RuRh3Co5 in Fmm2
functional: DFT (PBEsol)
D(E) averaged from about 0.4 eV below to about 0.4 eV above E_F: 1.496 states/eV per atom
spin polarisation near the Fermi level: -10.67 %
largest on-site spin moment: 1.472 μ_B
formation energy referenced to the I4/mmm phases of Rh4Co5 and Ru4Co5: 8.299 meV per atom

BaSr4SnS6 in #12
functional: PET-MAD-S 1.6 (machine-learned potential)
polycrystalline shear wave velocity: 2.864 km/s
Debye temperature (elastic): 311.1 K

AgCdHgBSe4 in #82
functional: TASK
hole effective mass (harmonic mean over directions): 0.229 mₑ

Hf3Fe4In in #12
functional: DFT (r2SCAN)
volume per atom: 15.0 Å3/atom

AgCu2SbSe4 in #121
functional: DFT (LDA)
D(E) averaged from about 0.4 eV below to about 0.4 eV above E_F: 0.307 states/eV per atom

CoCu in #156, nickel-for-cobalt substitution (site 5 of 7), 4.76% Ni-doped
functional: DFT (r2SCAN)
D(E) averaged from about 0.4 eV below to about 0.4 eV above E_F: 0.574 states/eV per atom
spin polarisation near the Fermi level: -51.01 %
total magnetic moment per cell: 36.34 μ_B
largest on-site spin moment: 1.927 μ_B

Zr2Nb2C3 in #12, (0 0 1) facet, 5.3-Å-thick slab
functional: DFT (LDA)
remark: doubtful: it includes the strain energy of another functional's geometry
surface energy σ: 2.73 J/m²

LiPd2 in Fd-3m
functional: DFT (r2SCAN)
D(E) averaged from about 0.4 eV below to about 0.4 eV above E_F: 0.423 states/eV per atom

LiHTe in #26, (1 1 0) facet, 7.4-Å-thick slab
functional: DFT (LDA)
surface energy σ: 0.23 J/m²

BaPdP in #187, neutral vacancy on the palladium sublattice, 24-site supercell
functional: DFT (PBEsol)
remark: doubtful
D(E) averaged from about 0.4 eV below to about 0.4 eV above E_F: 0.620 states/eV per atom

LaPtBi in #186
functional: MACE-MPA-0 (machine-learned potential)
volume per atom: 26.8 Å3/atom

ordered GaSe0.5S0.5 in #10, two-dimensional (2D) nanosheet, 1-layer
functional: rVV10
conduction-band effective mass: 0.18 mₑ

ordered FeGa0.25Al0.75 in #47, zinc-for-iron substitution (next to 6 Al and 2 Ga), 12.5% Zn-doped
functional: BEEF-vdW
D(E) averaged from about 0.4 eV below to about 0.4 eV above E_F: 0.940 states/eV per atom
spin polarisation near the Fermi level: -36.67 %
total magnetic moment per cell: 2.635 μ_B
largest on-site spin moment: 0.757 μ_B

Cr3PtN in Pm-3m, Sn substituting for Pt, 25% Sn
functional: WC
remark: not the ground state; doubtful
D(E) averaged from about 0.4 eV below to about 0.4 eV above E_F: 1.031 states/eV per atom

VPt2S4Te2 in C2/m, sheet, 2 layers
functional: HSE06+D3(BJ)
D(E) averaged from about 0.2 eV below to about 0.2 eV above E_F: 0.111 states/eV per atom
largest on-site spin moment: 1.496 μ_B

MgIrP in Pnma, (100) surface, 9.5 Å film
functional: hybrid DFT (HSE06)
remark: doubtful: it includes the strain energy of another functional's geometry
surface energy σ: 1.36 J/m²